First-principles data

1. ordered KTe0.5S1.5 (P21/c, no. 14): HSE06 computed energy gap 3.33 eV
2. ordered AlSb0.5P0.5 (P-4m2, no. 115), (100)-oriented surface: r2SCAN E_surf 0.72 J m-2
3. MnGeBr4 (C2/m): r²SCAN+U+rVV10 magnetization M 0.00 μB/atom
4. UIrAl (P-62m): r2SCAN D_calc 13.34 g/cm^3, energy relative to competing phases -77 meV/atom, crystal binding energy relative to isolated atoms 6.20 eV per atom, density of states at the Fermi level 0.60 per eV per atom
5. Lu2Mo4O15 (P21/c, no. 14): r2SCAN computed energy gap 3.72 eV
6. CoSn(PO4)2 (P21/m): r²SCAN+U ΔEf -2.17 eV per atom
7. Sc3RhO6 (R-3, no. 148): an optimally tuned hybrid (PBE-based, with a spin-orbit correction) excess of the minimum direct energy gap over Eg as predicted by the optimally tuned hybrid 0.00 eV
8. Hf4N3 (R3m, no. 160): r2SCAN magnetization M 0.10 μB/atom
9. BiSb3Se6 (P21/m, no. 11), (10-2)-oriented surface: r²SCAN+rVV10 E_surf 0.25 J m-2
10. NiPdPtGe (Fmmm, no. 69): r2SCAN ΔEf -0.33 eV per atom
11. AgTa3O8 (Ibam, no. 72): HSE06 computed minimum vertical gap between the valence and conduction bands 3.71 eV
12. Pd3Cu (I4/mmm, no. 139): OFR2 volume 13.9 Å³/atom
13. Ba2CrO4 (P21/c, no. 14), (001)-oriented surface: r2SCAN E_surf 0.62 J m-2
14. Sc3Hf2Sb3 (P63/mcm): r²SCAN+rVV10 magnetization M 0.00 μB/atom
15. ordered In0.5Al0.5N (I-42d, no. 122), (110)-oriented surface: r2SCAN (remark: on (110), next to In and N) DFT-r2SCAN energy of side-by-side H2 dissociation products -1.66 eV
16. Gd2Co2In (Cmmm, no. 65): r2SCAN largest atomic magnetic moment 7.26 Bohr magnetons, saturation magnetization 1.37 T, modulus of the electron spin polarization P(EF) 3 %, magnetic energy difference ΔE = E_other − EFM (lowest-energy other order) -98 meV per magnetic atom